With DFT-PBEsol, we obtain for CoPtIr2Ge2Si6 in Pm (-3% biaxial strain in the (001) plane, other dimensions held) a mean density of states in a window of roughly ±0.4 eV centred on E_F of 0.268 states/eV per atom, an E(ε) − E(0) of 33.47 meV atom⁻¹ and a half-trace of the in-plane stress tensor (compression negative) of -12.58 GPa.
With DFT-r2SCAN, we obtain for Ba3SrNi2Sb2O12 in P-4m2 (remark: doubtful: a missing or small moment may come from starting with too little spin, or none) a mean density of states in a window of roughly ±0.4 eV centred on E_F of 0.177 states/eV per atom.
With DFT-PBEsol, we obtain for Ni4CuAgIn6 in P2/m (+0.8% uniaxial strain along [100]) a mean density of states in a window of roughly ±0.4 eV centred on E_F of 0.454 states/eV per atom, an E(ε) − E(0) of 0.491 meV atom⁻¹ and a uniaxial stress σ (positive in tension) of 1.096 GPa.
Calculations on Ti2WMoCo8 in P3m1 (at 3 GPa) with DFT-PBEsol yield a mean density of states in a window of roughly ±0.4 eV centred on E_F of 1.417 states/eV per atom, a spin polarization near E_F of -11.05 % and a largest atomic spin magnetic moment of 0.722 μB.
Calculations on Ti5TaRu6 in Cmmm (-1% biaxial strain in the (100) plane) with DFT-r2SCAN yield a mean density of states in a window of roughly ±0.4 eV centred on E_F of 0.402 states/eV per atom, an E(ε) − E(0) of 4.271 meV atom⁻¹ and a half-trace of the in-plane stress tensor (compression negative) of -4.339 GPa.
Calculations on Hf2Ta6SiGe3 in C2 with r²SCAN+rVV10 yield a mean density of states in a window of roughly ±0.4 eV centred on E_F of 0.524 states/eV per atom.
With HISS, we obtain for Ta8Co2AlGa in P422 (-3% biaxial strain in the (001) plane) a mean density of states in a window of roughly ±0.4 eV centred on E_F of 0.518 states/eV per atom, an E(ε) − E(0) of 45.99 meV atom⁻¹ and a half-trace of the in-plane stress tensor (compression negative) of -15.75 GPa.
With r²SCAN+rVV10, we obtain for MnAl12 in Im-3 a mean density of states in a window of roughly ±0.4 eV centred on E_F of 0.264 states/eV per atom.
With DFT-PBEsol, we obtain for Ti3Co2Ni in C2/c a mean density of states in a window of roughly ±0.4 eV centred on E_F of 0.741 states/eV per atom.
With BEEF-vdW, we obtain for Ti6PdSn in P3 a mean density of states in a window of roughly ±0.4 eV centred on E_F of 1.234 states/eV per atom.
With DFT-r2SCAN, we obtain for YPtSiGe in Amm2 a mean density of states in a window of roughly ±0.4 eV centred on E_F of 0.305 states/eV per atom and a total energy with respect to the C2/m-ordered phase of 19.46 meV atom⁻¹.
Calculations on V2Ta4C3N3 in P3m1 with DFT-r2SCAN yield a mean density of states in a window of roughly ±0.4 eV centred on E_F of 0.563 states/eV per atom, a modulus of rigidity (Hill average) of 181.4 GPa, a Hill Young's modulus E_H of 457.8 GPa, an elastic modulus C11 of 570.9 GPa, an elastic modulus C12 of 204.8 GPa and an elastic modulus C13 of 133.5 GPa.
Calculations on MnRh2Ga4 in P4/mmm with DFT-HSE06 yield a mean density of states in a window of roughly ±0.4 eV centred on E_F of 0.343 states/eV per atom and a largest atomic spin magnetic moment of 4.018 μB.
With rev-vdW-DF2, we obtain for NbMoCo in Cm a mean density of states in a window of roughly ±0.4 eV centred on E_F of 1.050 states/eV per atom.
With DFT-PBEsol, we obtain for MoWTl2O8 in Pmmm a mean density of states in a window of roughly ±0.4 eV centred on E_F of 0.290 states/eV per atom and a total energy with respect to the Immm-ordered phase of 8.004 meV atom⁻¹.
Calculations on TaFe in Pm-3m (spins parallel) with DFT (LDA) yield a mean density of states in a window of roughly ±0.4 eV centred on E_F of 0.923 states/eV per atom, a spin polarization near E_F of 46.59 % and a largest atomic spin magnetic moment of 0.950 μB.
Calculations on Hf4FeZn3 in P4/mmm (spins alternating (001) planes) with DFT-PBEsol yield a mean density of states in a window of roughly ±0.4 eV centred on E_F of 0.545 states/eV per atom, a largest atomic spin magnetic moment of 0.838 μB and a relative energy vs. the run started from ferromagnetic order of 3.84 meV per Fe atom.
Calculations on Sb4MnSe8 in R-3m with rev-vdW-DF2 yield a mean density of states in a window of roughly ±0.4 eV centred on E_F of 0.401 states/eV per atom, a spin polarization near E_F of 12.04 % and a largest atomic spin magnetic moment of 3.665 μB.
Calculations on LaCe2Sn3Bi6 in C2/m (+1% uniaxial strain along [010]) with DFT-HSE06 yield a mean density of states in a window of roughly ±0.4 eV centred on E_F of 0.717 states/eV per atom.
Calculations on Fe2Pd7 in Fmmm (no spin) with DFT-PBEsol yield a mean density of states in a window of roughly ±0.4 eV centred on E_F of 1.925 states/eV per atom.
Calculations on TaW3Mo4Ru4Pt4 in Immm (-4.5% biaxial strain in the (001) plane, other dimensions held) with DFT-PBEsol yield a mean density of states in a window of roughly ±0.4 eV centred on E_F of 0.613 states/eV per atom, an E(ε) − E(0) of 150.3 meV atom⁻¹ and a half-trace of the in-plane stress tensor (compression negative) of -40.39 GPa.
With DFT-PBEsol, we obtain for Ru6Rh6CuNi3 in Fmm2 a mean density of states in a window of roughly ±0.4 eV centred on E_F of 1.309 states/eV per atom.
Calculations on 4Hb-tantalum disulphide in P6_3/mmc (+0.5% biaxial strain in the (0001) plane) with LDA+SOC yield a mean density of states in a window of roughly ±0.4 eV centred on E_F of 0.541 states/eV per atom.
With DFT-r2SCAN, we obtain for CrGa in Pm-3m a mean density of states in a window of roughly ±0.4 eV centred on E_F of 0.357 states/eV per atom and a largest atomic spin magnetic moment of 3.659 μB.
Calculations on Ti3Ru3IrPt2Sn3 in Imm2 (+2.25% uniaxial strain along [100], other dimensions held) with DFT-PBEsol (remark: doubtful: the average over energy may be far from the value at the Fermi level itself, and can even change the other way) yield a mean density of states in a window of roughly ±0.4 eV centred on E_F of 0.418 states/eV per atom.
Calculations on PbCdSn2Se4 in Fmmm with DFT-r2SCAN yield a mean density of states in a window of roughly ±0.4 eV centred on E_F of 0.074 states/eV per atom.
With DFT-r2SCAN, we obtain for Ti4VGe3 in I4/mcm (-1.2% uniaxial strain along [110]) a mean density of states in a window of roughly ±0.4 eV centred on E_F of 0.772 states/eV per atom, an E(ε) − E(0) of 2.207 meV atom⁻¹ and a uniaxial stress σ (positive in tension) of -3.660 GPa.
Calculations on CoNi2Ag3Sn6 in Pm with DFT-HSE06 yield a mean density of states in a window of roughly ±0.4 eV centred on E_F of 0.316 states/eV per atom.
With LAK, we obtain for TiMoGe in Pnma a mean density of states in a window of roughly ±0.4 eV centred on E_F of 0.468 states/eV per atom.
Calculations on In5AlN4P2 in P3m1 (+1% uniaxial strain along [11-20]) with DFT-r2SCAN yield a mean density of states in a window of roughly ±0.4 eV centred on E_F of 0.078 states/eV per atom, an E(ε) − E(0) of 0.487 meV atom⁻¹ and a uniaxial stress σ (positive in tension) of 1.002 GPa.
With DFT (LDA), we obtain for Ag2FeCuSb2O8 in P-4 a mean density of states in a window of roughly ±0.4 eV centred on E_F of 0.345 states/eV per atom, a spin polarization near E_F of -31.60 % and a largest atomic spin magnetic moment of 3.615 μB.
Calculations on BiSb3S3 in R-3m with DFT (LDA) yield a mean density of states in a window of roughly ±0.4 eV centred on E_F of 0.100 states/eV per atom.